Task: estimate the RPBE result for Zn diffusion along the Σ13 (320)[001] symmetric tilt grain boundary in fcc Cu (remark: the same calculation in r2SCAN missed its lab check; may depend on the cell's width).
Answer: activation energy in the easiest direction minus the bulk value -0.94 eV and lowest grain-boundary diffusion activation energy relative to bulk, including the segregation energy -1.10 eV

Task: estimate the RPBE result for Ru diffusion along the coincidence interface of Rh(111) with Ta-terminated WC-type TaN(0001) (matched at 16:13 surface cells, rotated by 13.9°, TaN strained by 1.5% and 1.5%) (remark: the same calculation in r2SCAN missed its lab check; an idealized interface; not relaxed in its magnetic state).
Answer: activation energy in the easiest direction minus the bulk value -0.97 eV and lowest grain-boundary diffusion activation energy relative to bulk, including the segregation energy -0.90 eV

Task: estimate the PBEsol result for S diffusing along the (11-24)[1-100] STGB of hcp Ru (remark: the same calculation in r2SCAN missed its lab check; may depend on the cell's width).
Answer: activation energy in the easiest direction minus the bulk value -1.07 eV and lowest grain-boundary diffusion activation energy relative to bulk, including the segregation energy -3.59 eV

Task: estimate the RPBE result for W diffusion along the Σ19 (116)[1-10] symmetric tilt grain boundary in bcc Mo (remark: the same calculation in r2SCAN missed its lab check; may depend on the cell's width).
Answer: activation energy in the easiest direction minus the bulk value -2.72 eV and lowest grain-boundary diffusion activation energy relative to bulk, including the segregation energy -2.72 eV

Task: estimate the r2SCAN result for Bi grain-boundary diffusion in fcc Rh along the Σ5 (310)[001] symmetric tilt boundary (remark: this method missed its lab check; may depend on the cell's width).
Answer: activation energy in the easiest direction minus the bulk value -1.03 eV and lowest grain-boundary diffusion activation energy relative to bulk, including the segregation energy -2.18 eV

Q: What does RPBE+D4 give for Ag diffusion along the coincidence interface of Cu(111) with two sheets of graphene (surface cell ratio 12:13, relative rotation 16.1°, residual graphene strain -1.5% / -1.5%) (remark: the same calculation in r2SCAN missed its lab check; an idealized interface; its electronic state is unsure; its dispersion energy is unsure)?
A: The activation energy in the easiest direction minus the bulk value is -0.53 eV and the lowest grain-boundary diffusion activation energy relative to bulk, including the segregation energy is -1.18 eV.

Q: What does r2SCAN give for Ru diffusion along the coincidence-site-lattice interface between Cu(111) and β-Si3N4(0001) (9:1 surface unit cells, twist angle 0°, in-plane strain in Si3N4 of -0.3% and -0.3%) (remark: this method missed its lab check; an idealized interface; may depend on the cell's width)?
A: The activation energy in the easiest direction minus the bulk value is -0.02 eV and the lowest grain-boundary diffusion activation energy relative to bulk, including the segregation energy is -0.45 eV.

Q: What does rev-vdW-DF2 give for O diffusion along the metastable form of the coincidence interface of Mo(110) with two sheets of graphene (surface cell ratio 16:22, relative rotation 6.2°, residual graphene strain -0.1% / -2.6%) (remark: the same calculation in r2SCAN missed its lab check; an idealized interface; some host atoms leave their sites in the lowest form; the path in the bulk is nearly flat, and its top is unsure; the clean interface may be only metastable)?
A: The activation energy in the easiest direction minus the bulk value is 1.69 eV and the lowest grain-boundary diffusion activation energy relative to bulk, including the segregation energy is -1.31 eV.

Q: What does RPBE give for O diffusion along the coincidence interface between Mo (110) and the N-terminated (0001) face of WC-type TaN (15:14 surface unit cells, twist angle 0.4°, in-plane strain in TaN of 1.4% and -0.7%) (remark: the same calculation in r2SCAN missed its lab check; an idealized interface; metastable, as the host can rebuild around the defect; the path in the bulk is nearly flat, and its top is unsure)?
A: The activation energy in the easiest direction minus the bulk value is 1.56 eV and the lowest grain-boundary diffusion activation energy relative to bulk, including the segregation energy is -0.51 eV.

Task: estimate the PBEsol result for Mo diffusion along the coincidence interface of Ru(0001) with O-terminated α-quartz SiO2(0001) (matched at 13:4 surface cells, rotated by 13.9°, SiO2 strained by -0.9% and -0.9%) (remark: the same calculation in r2SCAN missed its lab check; an idealized interface; metastable, as the host can rebuild around the defect; a lower path may exist).
Answer: activation energy in the easiest direction minus the bulk value -2.01 eV and lowest grain-boundary diffusion activation energy relative to bulk, including the segregation energy -3.16 eV

Q: What does PBEsol give for Σ5 (210)[001] STGB self-diffusion in fcc Au (remark: the same calculation in r2SCAN missed its lab check; may depend on the cell's width)?
A: The activation energy in the easiest direction minus the bulk value is -0.65 eV.